Simulation summary

Formula, Symmetry, System, Method, Formation energy E_f [eV]
AlCe2N3, "C2/c, No. 15", "neutral N vacancy defect, N-rich conditions", r²SCAN, 3.4
LiNi7Mo8O32, P2, "neutral O vacancy, O-rich", r²SCAN, 0.5
Nb4Os4Sb3Sn, "P-43m, No. 215", "neutral Nb vacancy defect, Nb-rich conditions", r²SCAN, 3.1
GaRhTi6, "Pm-3, No. 200", "neutral Ga vacancy defect, Ga-rich conditions", r²SCAN, 4.1
Mn2Sc3AlO8, P4332, "neutral O vacancy, O-rich", r2SCAN+U, 6.7
MoO4Zr, "I4_1/amd, No. 141", "neutral O vacancy defect, O-rich conditions", r2SCAN+U, 4.2
BaHgS2, "I4/mcm, No. 140", "neutral Hg vacancy defect, Hg-rich conditions", r2SCAN+rVV10, 2.0
BiCuS, "P1, No. 1", "neutral Cu vacancy defect, Cu-rich conditions", r²SCAN, 0.2
BaPdPt2, "R-3m, No. 166", "neutral Pd vacancy defect, Pd-rich conditions", r²SCAN, 0.6
Al4B9Sc6, "P3m1, No. 156", "neutral Al vacancy defect, Al-rich conditions", r²SCAN, -0.3
Al13Li12O26, "R-3, No. 148", "neutral O vacancy defect, O-rich conditions", r²SCAN, 0.4
BaPb3S4, "Pm-3m, No. 221", "neutral Pb vacancy defect, Pb-rich conditions", r2SCAN+rVV10, 2.6
Mg2HfTiO6, R-3, "neutral O vacancy, O-rich", r2SCAN+U, 6.5
Ti13Ta2NbN16, P4/mmm, "neutral N vacancy, N-rich", r²SCAN, 0.4
IrO47Zr24, "P1, No. 1", "neutral O vacancy defect, O-rich conditions", r²SCAN, 3.5
ordered AgHg2CdInTe0.5S4.5, "C2, No. 5", "neutral Ag vacancy defect, Ag-rich conditions", r2SCAN+rVV10, 1.1